Calculated properties

In3Y2SbTe6 (Cm)
functional: PBEsol
bulk modulus K: 32 GPa

lithium metathiogermanate (Li2GeS3) (Imm2)
functional: PET-OMAD-S (machine-learned potential)
bulk modulus K: 37 GPa

Ca2RbO6I (R-3)
functional: SevenNet-l3i5 (machine-learned potential)
bulk modulus K: 61 GPa

BeSiP2 (Pna21)
functional: PBEsol
bulk modulus K: 98 GPa

Bi2HfBa (R-3m)
functional: PET-OMat-S (machine-learned potential)
bulk modulus K: 44 GPa

As2SO6 (C2/c)
functional: PBEsol
bulk modulus K: 17 GPa

IrNbP (P-62m)
functional: PBEsol
bulk modulus K: 264 GPa

ordered ZnSe0.4Te0.6 (I-4m2)
functional: PBEsol
bulk modulus K: 55 GPa

TaNb3AsBi3 (Pmm2)
functional: PET-OMat-S (machine-learned potential)
bulk modulus K: 118 GPa

CuPtTi (P-6m2)
functional: PBEsol
bulk modulus K: 197 GPa

Sr2CuO2I (R-3m)
functional: LDA
bulk modulus K: 57 GPa

Al3NPAs (Imm2)
functional: PET-OMat-S (machine-learned potential)
bulk modulus K: 95 GPa

Bi3Cd2Mg2K (R-3m)
functional: PET-OMat-S (machine-learned potential)
bulk modulus K: 23 GPa

CsSnH (P21/m)
functional: PBEsol
bulk modulus K: 12 GPa

SnCGeSi5 (Pmm2)
functional: HISS
bulk modulus K: 102 GPa

Rb2IBrF2 (Cmcm)
functional: N12
bulk modulus K: 16 GPa

Ir4As4Te3Se (R3)
functional: PBEsol
bulk modulus K: 161 GPa

AlIn4Ir4B (C2/m)
functional: MACE-MPA-0 (machine-learned potential)
bulk modulus K: 141 GPa

Hf3BN (R3m)
functional: MACE-MPA-0 (machine-learned potential)
bulk modulus K: 137 GPa

Co2HfB2 (I4/mmm)
functional: MACE-MPA-0 (machine-learned potential)
bulk modulus K: 254 GPa

GePdNi2Si2 (P4mm)
functional: PBEsol
bulk modulus K: 157 GPa

IrNaS2 (R-3m)
functional: MACE-MPA-0+D3(BJ) (machine-learned potential)
bulk modulus K: 79 GPa

AuAg2LiNa2C6 (C2)
functional: PBEsol
bulk modulus K: 34 GPa

3R-silver indium oxide
functional: PBEsol
bulk modulus K: 124 GPa